Simulation summary

At the HISS level, RuCoSrGe2 [I-4m2] shows a DOS near EF (about ±0.4 eV) of 0.331 states/eV per atom.

According to optB88-vdW, Hf4Co7Ge6 [Im-3m] has a DOS near EF (about ±0.4 eV) of 0.522 states/eV per atom.

At the GGA-PBEsol level, a neutral Al vacancy (5-fold site) in BaPtAl6 [P4/mmm] (32-atom cell) shows a DOS near EF (about ±0.4 eV) of 0.354 states/eV per atom.

At the vdW-DF level, a tin-on-indium substitution (Sn_In) in In2BaSb [P4mm] (1 in every 16 substituted) shows a DOS near EF (about ±0.4 eV) of 0.331 states/eV per atom.